HSE run on Ruddlesden–Popper Ba₃Sn₂O₇ finished: theoretical least direct gap = 3.87 eV